DFT results

compound, symmetry, case, functional, result
CrC, Fm-3m, -2% biaxial strain in the (001) plane, MACE-MPA-0 (machine-learned potential), strain energy E_s 13.52 meV atom⁻¹; direction-averaged in-plane stress σ_ip (positive for tension) -14.54 GPa
C1 Ru1 Y2 Zn1, "P4/mmm, #123", biaxially strained by -2% in the (100) plane, PET-OMat-S (machine-learned potential), strain energy E_s 15.70 meV atom⁻¹; direction-averaged in-plane stress σ_ip (positive for tension) -6.855 GPa
Co1 V5, "Cmmm, #65", biaxially strained by +1.5% in the (001) plane, PET-OMat-S (machine-learned potential), strain energy E_s 3.585 meV atom⁻¹; direction-averaged in-plane stress σ_ip (positive for tension) 2.901 GPa
indium nitride (InN), -, +4.5% [11-20]/[1-100] shear strain, GFN1-xTB (tight binding), strain energy E_s 3.385 meV atom⁻¹; shearing stress (τ) 1.380 GPa